First-principles data

| Crystal | Space group | System | experiment | Theory | Remark | Workfunction [eV] |
|---|---|---|---|---|---|---|
| Ni4Pd(100) surface | C2/m | 10.8 Å film | - | r2SCAN | - | 4.64 |
| Co5Rh4(110) surface | I4/mmm | 10.8 Å film | - | PBEsol | - | 4.98 |
| PtTa5(010) surface | Cmmm | 13.5 Å film | - | rMS-RPBEl | - | 4.48 |
| MoTaAs2(10-10) surface | P-3m1 | 5.7 Å film | - | r²SCAN+SOC | - | 4.67 |
| Zn3Mg6Sr2(10-10) surface | P-62m | 14.7 Å film | - | WC | - | 2.26 |
| Ti2CSb(10-10) surface | P63/mmc | 11.1 Å film | - | PBEsol | doubtful: the cell isn't fully relaxed | 3.39 |
| YGeBi(001) surface | Cmcm | 10.4 Å film | - | r²SCAN+rVV10+SOC | - | 4.03 |
| Ga2MoNb2(100) surface | P4/mbm | 13.5 Å film | - | MVS | - | 4.33 |
| Sn2MoHfSe8 | C2/m | 2D form, 1 layer | - | HSE06 | not the ground state | 6.21 |
| Ta2Ni3 | P4/nmm | (110) surface, 6.6 Å film | - | r2SCAN | - | 4.68 |
| CoHfGe(001) surface | Pnma | 3.6 Å film | - | vdW-DF-C09 | - | 3.55 |
| Al4Ru5Mn(110) surface | P4/mmm | 6.3 Å film | - | r2SCAN | - | 4.77 |
| β-dichromium nitride(10-10) surface | - | 12.3 Å film | Cr2N (P-31m): work function = 3.45 eV (film, ion-plasma coating, glow-discharge cleaned, contact potential difference) | r2SCAN | - | 4.31 |
| In3Au2 | - | (0001) surface slab, about 13 Å thick, with Sn for the outermost In | - | r2SCAN | - | 4.06 |
| AuBi | P63/mmc | (10-10) surface, 15.9 Å film | - | PBEsol | - | 4.04 |
| ZnZr2N(11-20) surface | R-3m | 9.8 Å film | - | PBEsol | - | 3.25 |
| Ni3Fe2Mn(100) surface | P4/nmm | 10.4 Å film | - | r2SCAN | - | 4.46 |
| Sn7Ti10(10-10) surface | P-31m | 14.1 Å film | - | r2SCAN | - | 4.50 |
| MgAgCu2 | I4/mmm | (100) surface, 9.6 Å film | - | PBEsol | doubtful: the k-mesh, or the interpolation on it, may be too coarse | 4.01 |
| Al5Pd4Mn(110) surface | P4/mmm | 6.4 Å film | - | PBEsol | - | 4.79 |
| Co2NiSi3 | - | (11-20) film, about 8 Å thick ({110} on the underlying cubic axes), with Ir for the outermost Co | - | PBEsol | - | 4.76 |
| Pt2B | - | (010) surface slab, about 8 Å thick, with Pd for the outermost Pt | - | PBEsol | - | 4.59 |
| LaBa2O3(001) surface | Immm | 11.5 Å film | - | BEEF-vdW | - | 2.71 |
| RuGeSi | P4/nmm | (001) surface, 10.7 Å film | - | LDA | doubtful | 4.84 |
| GaFe6(0001) surface | R-3m | 11.4 Å film | - | PBEsol | - | 4.05 |
| RhPd5 | Cmmm | (010) surface, 5.8 Å film | - | r²SCAN+D3(BJ)-ATM | - | 5.06 |
| Cu4Ni3(001) surface | C2/m | 15.6 Å film | - | r²SCAN+rVV10 | - | 4.45 |
| ULiN2(001) surface | I41/amd | 8.3 Å film | - | PBEsol+SOC | doubtful | 2.09 |
| Ni6Pt(11-20) surface | R-3m | 6.4 Å film | - | PBEsol | - | 4.80 |
| Ir2PdGa3 | P4/mmm | (110) surface, 8.2 Å film | - | PBEsol | - | 4.98 |
| Ag2WSe4 | - | Ta substituting for W in a sheet, 1 in 4 | - | r2SCAN | - | 5.73 |
| ordered Ni2Ge0.5Si0.5(100) surface | Pmn21 | 7.5 Å film | - | BLYP | - | 4.58 |